DFT results

At the PET-OMat-S (machine-learned potential) level, the (0001) surface of Ba3Sr3Ca [P63/m] (10.3 Å film) shows a surface energy of 0.23 J/m^2.
At the DFT-HSE06 level, the (1 0 0) surface plane of Ag2Cu7 intermetallic [C2/m] (5.2 Å slab) (remark: doubtful: it includes the strain energy of another functional's geometry) shows a surface energy of 1.16 J/m^2.
At the DFT-PBEsol level, the (11-20) surface plane of Sr2NiCu intermetallic [R3m] (8.3 Å slab) shows a surface energy of 0.76 J/m^2.
At the DFT-r2SCAN level, the (110) surface of Y2PtAl [P4/mmm] (5.0 Å film) shows a surface energy of 1.22 J/m^2.
At the DFT-PBEsol level, the (1 1 0) surface plane of magnesium ruthenium rhodium silicide MgRuRhSi [F-43m] (12.6 Å slab) shows a surface energy of 2.00 J/m^2.
According to PET-OMat-S (machine-learned potential), the (0 0 1) surface plane of scandium zirconium telluride ScZrTe [P4/nmm] (7.9 Å slab) has a surface energy of 0.72 J/m^2.
At the PET-OMAD-S (machine-learned potential) level, the (110) surface of ZrPt5Zn4 [P4/mmm] (8.2 Å film) shows a surface energy of 1.58 J/m^2.
According to r2SCAN+SOC, the (10-10) surface plane of LuIrSn intermetallic [P-62m] (19.3 Å slab) (remark: doubtful: it includes the strain energy of another functional's geometry) has a surface energy of 1.57 J/m^2.
At the LAK level, the (11-20) surface plane of potassium thallium oxide KTlO2 [R-3m] (3.4 Å slab) (remark: doubtful: it includes the strain energy of another functional's geometry) shows a surface energy of 0.58 J/m^2.
According to DFT-PBEsol, the (11-20) surface plane of NiCu3Al intermetallic [R3m] (9.1 Å slab) has a surface energy of 1.66 J/m^2.
At the DFT-PBEsol level, the (1 1 0) surface plane of Ba4CaZn intermetallic [P4/mmm] (8.7 Å slab) shows a surface energy of 0.39 J/m^2.
According to MACE-MPA-0 (machine-learned potential), C2 N1 Ta4 (11-20) [R-3m] (6.2 Å slab) has a surface energy of 2.64 J/m^2.